[r²SCAN+U] CsHgFeF6 (F-43m, #216): magnetic moment per atom = 0.00 Bohr magnetons per atom